Crystal; Functional; Distance to the nearest Al atom (at the easiest hop's saddle) [Å]; Height above the clean surface's outermost atom (at the easiest hop's saddle) [Å]; Bader charge (at the easiest hop's saddle) [e]; Magnitude of its Hirshfeld spin moment (at the easiest hop's saddle) [μB]
individual Pt atom on the (100) surface of Al; r2SCAN+rVV10; 2.29; 1.53; -1.58; 0.00